Task: estimate the PBEsol ΔSCF on r2SCAN+rVV10 geometries result for a surface Mo atom (bonded to H and 10 Mo; level with the adsorbate-free surface's top heavy atom; one of 6 alike) beside the adsorbed product of the step SiH2* → SiH* + H* (earlier: SiH4 dissociates at its bond to H, then the fragment gives H to the face) on clean Mo(110) (adsorbed at a surface density of 0.89 × 10¹⁴ per cm²) (remark: its lab check passed, but had no case like this; the product may have lower forms).
Answer: binding energy E_b of the molybdenum 3d5/2 level with respect to the Fermi energy after calibration to one experimental line 227.71 eV and E_B(Mo 3d5/2) − E_B(substrate Mo 3d5/2) -0.19 eV